DFT results

α-PdCl2(110), top Pd atom (originally bonded to 4 Cl) carrying 2 CH3CN, 1.55 nm² cell by r2SCAN+rVV10 (remark: a state may be metastable) => Bader charge of the Pd atom 0.89 e, total Bader charge of the ligands 0.23 e, outward displacement of the Pd atom 1.53 Å, length of the Pd atom's shortest bond to the surface 2.30 Å, number of the Pd atom's remaining bonds to the surface 2
α-As2Te3 [C2/m], interstitial Pd by r2SCAN+rVV10 => Bader charge of the Pd atom (defect charge +2) -0.16 e, Bader charge of the Pd atom (defect charge 0) -0.19 e
ordered Hf0.5Zr0.5O2 [P2_1, monoclinic], Pd interstitial (Pd_i), chemically ordered alloy by r2SCAN meta-GGA => Bader charge of the Pd atom (defect charge +4) 1.36 e, Bader charge of the Pd atom (defect charge +3) 1.05 e, Bader charge of the Pd atom (defect charge +2) 0.77 e, Bader charge of the Pd atom (defect charge +1) 0.46 e, Bader charge of the Pd atom (defect charge 0) 0.10 e, Bader charge of the Pd atom (defect charge -2) -0.75 e